First-principles data

When L21 Co<sub>2</sub>TaGa is calculated with DFT (r2SCAN), the G-modulus is 106 GPa and the Young modulus is 275 GPa.
When a (10-10) slab of Ti<sub>5</sub>TaOs<sub>4</sub> in No. 166 is calculated with DFT (r2SCAN), the E<sub>surf</sub> is 3.03 J m⁻².